{"compound": "Ta2Nb2MoC5", "space_group": "R-3m", "method": "DFT (LDA)", "mean atomic volume [Å3/atom]": 10.7}